ThGeSb in P4/nmm by r2SCAN meta-GGA => magnetic moment per atom 0.00 Bohr magnetons per atom
EuGeF in R-3m by r2SCAN meta-GGA (remark: the magnetic order is undecided) => magnetic moment per atom 0.00 Bohr magnetons per atom